First-principles data

When CH3C(O)2CHC(CH)O* dissociation to CH3C(O)2CHC(C)O* + H* at the (110) surface of molybdenum is calculated with r2SCAN+rVV10//rev-vdW-DF2 (remark: not checked against measurements), the ΔE_r (each adsorbed species calculated separately) is -0.39 eV. When C2H4* → CH2CH* + H* on Ru(0001) already carrying 9.8 × 10¹⁴ CH/cm² (1.02 nm² cell) is calculated with rev-vdW-DF2 (remark: not checked against measurements), the ΔE_r (each adsorbed species calculated separately) is -0.28 eV.